First-principles data

DFT-HSE06 run on ordered Hf0.5Zr0.5O2 (space group Pc), Co substitutional on Hf (Co_Hf), polar orthorhombic phase, Hf and Zr in alternate (001) planes, charge +1, spin 1, about C1 symmetry, nucleus: O with 1 Co at 1.88 Å, 1 Hf at 2.14 Å and 2 Zr at 2.15 to 2.30 Å, 1.88 Å from the atom with the most spin (remark: a lower, rearranged state exists; the ground state is unsure) finished: ¹⁷O principal hyperfine coupling constant (smallest in magnitude) = -1.89 MHz, ¹⁷O principal hyperfine coupling constant (middle by magnitude) = -2.95 MHz, largest-magnitude principal value of the ¹⁷O hyperfine tensor = 12.6 MHz, core-polarisation term of the isotropic ¹⁷O HFCC = -4.95 MHz
DFT-HSE06 run on θ-Al2O3 (space group C2/m), N on O's site next to a vacancy of O, charge 0, spin 1/2, on the O site with 3 Al at a mean 1.83 Å and the O site with 4 Al at a mean 1.93 Å, about Cs symmetry, nucleus: O with 3 Al at 1.75 to 1.87 Å, 3.41 Å from the atom with the most spin, mean of 2 alike (remark: this charge is never the stable one) finished: ¹⁷O principal hyperfine coupling constant (smallest in magnitude) = -6.44 MHz, ¹⁷O principal hyperfine coupling constant (middle by magnitude) = -6.49 MHz, largest-magnitude principal value of the ¹⁷O hyperfine tensor = -12.4 MHz, core-polarisation term of the isotropic ¹⁷O HFCC = 1.29 MHz
DFT-HSE06 run on baddeleyite (ZrO2), pair made of a Ti substitutional on Zr and an Y substitutional on Zr (Ti_Zr–Y_Zr), charge 0, spin 1/2, about C1 symmetry, nucleus: O with 3 Zr at 2.06 to 2.15 Å, 2.7 Å from the atom with the most spin (remark: a lower, rearranged state exists) finished: ¹⁷O principal hyperfine coupling constant (smallest in magnitude) = 0.03 MHz, ¹⁷O principal hyperfine coupling constant (middle by magnitude) = -0.15 MHz, largest-magnitude principal value of the ¹⁷O hyperfine tensor = -15.1 MHz, core-polarisation term of the isotropic ¹⁷O HFCC = 4.01 MHz
DFT-HSE06 run on zircon-type ZrSiO4, N substitutional on O (N_O), charge +3, spin 1, about C1 symmetry, nucleus: O with 1 Si at 1.62 Å and 2 Zr at 2.16 to 2.27 Å, 2.53 Å from the atom with the most spin (remark: this charge is never the stable one; a lower, rearranged state exists) finished: ¹⁷O principal hyperfine coupling constant (smallest in magnitude) = -3.73 MHz, ¹⁷O principal hyperfine coupling constant (middle by magnitude) = -3.76 MHz, largest-magnitude principal value of the ¹⁷O hyperfine tensor = -17.8 MHz, core-polarisation term of the isotropic ¹⁷O HFCC = 3.59 MHz
DFT-HSE06 run on bixbyite Y2O3, Ca substitutional on Y (Ca_Y), charge 0, spin 1/2, on the Y site with 6 O at a mean 2.28 Å, about C1 symmetry, nucleus: O with 3 Y at 2.24 to 2.28 Å and 1 Ca at 2.37 Å, 2.96 Å from the atom with the most spin (remark: a lower, rearranged state exists) finished: ¹⁷O principal hyperfine coupling constant (smallest in magnitude) = 1.75 MHz, ¹⁷O principal hyperfine coupling constant (middle by magnitude) = 1.80 MHz, largest-magnitude principal value of the ¹⁷O hyperfine tensor = -12.6 MHz, core-polarisation term of the isotropic ¹⁷O HFCC = 3.93 MHz
DFT-HSE06 run on monoclinic HfO2 (space group P2_1/c), pair made of a Nb substitutional on Hf and a Sc substitutional on Hf (Nb_Hf–Sc_Hf), charge -1, spin 1/2, about C1 symmetry, nucleus: O with 1 Nb at 2.04 Å and 2 Hf at 2.04 to 2.14 Å, 2.04 Å from the atom with the most spin finished: ¹⁷O principal hyperfine coupling constant (smallest in magnitude) = -5.05 MHz, ¹⁷O principal hyperfine coupling constant (middle by magnitude) = 5.75 MHz, largest-magnitude principal value of the ¹⁷O hyperfine tensor = 6.39 MHz, core-polarisation term of the isotropic ¹⁷O HFCC = 1.18 MHz